Task: estimate the r2SCAN result for the (100) tetragonal NiRhSn$_{4}$ surface in I422 (nonmagnetic calculation).
Answer: work function Φ 4.34 eV

Q: What does r2SCAN give for the (211) tetragonal AgAl$_{8}$ surface in I4/mmm?
A: The work function Φ is 4.18 eV.

Q: What does r2SCAN give for the (010) orthorhombic TiNbSn surface in Cmcm?
A: The work function Φ is 3.94 eV.

Task: estimate the PBEsol result for the (023) surface of Ti4Nb3Mo2 in P-1.
Answer: work function Φ 4.58 eV